DFT results

* missing oxygen atom in amorphous In-Ga-Zn oxide with In, Ga and Zn in the atomic ratio 2:1:3, average of all samples: HISS + transition-state theory with r²SCAN prefactors (remark: a learned potential made the glass; not checked against measurements) activation energy of the defect diffusion coefficient, charge +2, 100–400 °C 1.56 eV
* oxygen vacancy in amorphous In–Zn–O (In:Zn = 1:5), structure 1, 150 atoms per cell: HSE06 + transition-state theory with r²SCAN prefactors (remark: a learned potential made the glass; not checked against measurements; corrected for the glass's own relaxation) activation energy of the defect diffusion coefficient, charge +2, 100–400 °C 1.16 eV, log10 of the diffusion pre-exponential factor D_0 in cm²/s, charge state +2, 100 to 400 °C -0.6
* H interstitial in low-density amorphous InGaZnO₄ (4.75 g/cm³), average of all samples: HSE06 (relaxed in HSE06) + transition-state theory with r²SCAN prefactors (remark: a learned potential made the glass; the activation energy is too high, to judge by measurements) activation energy of the defect diffusion coefficient, charge +1, 100–400 °C 1.50 eV
* H interstitial in 3:1:2 (In:Ga:Zn) amorphous In-Ga-Zn oxide, structure 5, 168 atoms per cell: HSE06 + transition-state theory with r²SCAN prefactors (remark: a learned potential made the glass; the activation energy is too high, to judge by measurements; the highest saddle's energy is only estimated) activation energy of the defect diffusion coefficient, charge +1, 100–400 °C 1.15 eV, log10 of the diffusion pre-exponential factor D_0 in cm²/s, charge state +1, 100 to 400 °C -1.4